We ran HSE06 ΔSCF on r2SCAN+rVV10 geometries on a surface Si atom (bonded to 3 Si, and to N of the adsorbate; 0.4 Å below the adsorbate-free surface's top heavy atom) beside intact adsorbed aniline on bare Si(100) in the p(2×2) buckled-dimer reconstruction (θ = 0.85 nm⁻²) and found that its EB(Si 2p3/2) (adsorbate-free surface E_vac = 0, calibrated to one experimental line) is 105.22 eV and its Si 2p3/2 core-level shift with respect to the substrate line is 0.93 eV.
We ran r2SCAN ΔSCF on r2SCAN+rVV10 geometries on a surface Si atom (bonded to 4 O, and to C of the adsorbate; 1.6 Å below the adsorbate-free surface's top heavy atom) beside intact adsorbed CH2 on (101)-oriented α-cristobalite SiO2 with a single-silanol surface concentration of 4.9 × 10¹⁴ cm⁻² (θ = 0.61 nm⁻²) (remark: its lab check passed, but had no case like this; at best metastable, as a reacted form is lower) and found that its EB(Si 2p3/2) (adsorbate-free surface E_vac = 0, calibrated to one experimental line) is 107.63 eV, its Si 2p3/2 core-level shift with respect to the substrate line is -1.02 eV, its initial-state part of BE(Si 2p3/2) − BE(substrate Si 2p3/2) is -0.76 eV and its final-state relaxation term in BE(Si 2p3/2) − BE(substrate Si 2p3/2) is -0.26 eV.